Crystal  Symmetry  Theory  net magnetic moment μ [Bohr magnetons per atom]
Co$_2$GeIrSi$_2$  #38  r²SCAN  0.43
CaNi$_4$O$_8$  #166  LDA  0.13